{"compound": "tetragonal La5ScIn2N2", "space_group": "#139", "method": "r2SCAN+SOC", "remark": "doubtful: the cell and its end members may not have kept one structure", "E_mix (ref. Sc3InN and La3InN, both Pm-3m) [meV atom⁻¹]": 42.95}
{"compound": "La2ScInN", "space_group": "P4/mmm", "method": "optB88-vdW", "remark": "doubtful: it includes the strain energy of another functional's geometry", "E_mix (ref. Sc3InN and La3InN, both Pm-3m) [meV atom⁻¹]": 81.80}